Calculations on Pb2DyUS6 [R3] with r2SCAN+rVV10 shifted to the HSE06 gap yield an ordinary-ray index of refraction at a wavelength of 589 nm of 3.02 and a nc(589 nm) of 2.88.
With r2SCAN+U, we obtain for La2Mo2O7 [Pnnm] a 2p orbital population per O atom (occupied states) of 4.8 and a centroid of the occupied O 2p PDOS (E_VBM = 0) of -3.62 eV.